Simulation summary

| formula | space group | system | lab value | theory | remark | mean electron mass [electron masses] |
|---|---|---|---|---|---|---|
| antifluorite Na2O | - | under 5 GPa pressure | - | DFT (PBEsol) | - | 0.33 |
| ordered Sc0.5Al0.5N | C2/m, No. 12 | - | - | DFT (PBEsol) | - | 0.53 |
| BN | F-43m, No. 216 | - | - | DFT (PBEsol) | - | 0.38 |
| ScAl2N3 | P3m1, No. 156 | same cell size and shape as GaAl2N3 | - | LDA (VWN) | - | 1.02 |
| chalcopyrite LiGaTe2 | - | - | - | DFT (PBEsol) | doubtful | 0.50 |
| NaAgBr2 | P4/mmm | - | - | r2SCAN+D3(BJ) | - | 0.25 |
| GaSb | - | under 4 GPa pressure | GaSb (F-43m) at ambient pressure: electron mass 0.04 m_e (298 K, Γ valley) | WC | doubtful | 0.02 |
| YGaN2 | P3m1, No. 156 | - | - | DFT-LDA | - | 0.15 |